DFT results

Formula, System, Theory, Result
gaseous [Sn(OtBu)2]2, -, PBE0-D3(BJ), "shortest center-to-ligand Sn-O distance 2.014 Å; largest Sn-O separation between central Sn and a ligand O 2.160 Å; intrinsic atomic orbital charge on the central Sn 0.89 e; q_Bader(Sn), central atom 1.36 e; distance between the two central atoms 3.465 Å"
gaseous Sn(OMe)2, name: dimethoxotin, ωB97X-D3(BJ), shortest distance from the central tin atom to a ligand oxygen atom 1.958 Å; maximum Sn–O distance (central atom to ligand) 1.982 Å; O–Sn–O angle 95 deg
gaseous [Sn(OiPr)4]2, -, PBE0-D3(BJ), "shortest center-to-ligand Sn-O distance 1.955 Å; largest Sn-O separation between central Sn and a ligand O 2.173 Å; intrinsic atomic orbital charge on the central Sn 1.78 e; q_Bader(Sn), central atom 2.53 e; distance between the two central atoms 3.421 Å"
gaseous SnO(OH)2, name: dihydroxooxotin, ωB97X-D3(BJ), shortest distance from the central tin atom to a ligand oxygen atom 1.815 Å; maximum Sn–O distance (central atom to ligand) 1.947 Å; smallest O–Sn–O valence angle 98 deg; widest angle at tin between two Sn–O bonds 133 deg
gaseous Sn(OH)2, -, PBE0-D3(BJ), "shortest center-to-ligand Sn-O distance 1.969 Å; largest Sn-O separation between central Sn and a ligand O 1.989 Å; intrinsic atomic orbital charge on the central Sn 0.99 e; q_Bader(Sn), central atom 1.31 e"